[RPBE//r2SCAN+rVV10] clean Si(001)-2x1, reaction SiCl2(g) → SiCl2* (addition to dangling bonds; the Si atom bridges the two sites) at neighbouring atoms of two dimers in one row (bare Si and bare Si), surface supercell of 2.36 nm² (remark: not checked against measurements; a state with two lone dangling bonds may have a lower, spin-polarized form): reaction energy (from the separated reactants to the product) = -1.63 eV